Simulation summary

Task: estimate the PBEsol result for Ir3Co7 [P3m1] (under 5 GPa) (remark: doubtful: the cell isn't fully relaxed).
Answer: net moment 0.81 μB per atom

Q: What does RPBE give for chromium vanadate (CrVO4) [Cmmm]?
A: The net moment is 0.50 μB per atom.

Q: What does r2SCAN give for Co3NiFe4 [Im-3m] (-4.5% axial strain in the [001] direction)?
A: The net moment is 2.28 μB per atom.

Task: estimate the PBE result for Mn3Co6In2Sb [P-3m1].
Answer: net moment 1.20 μB per atom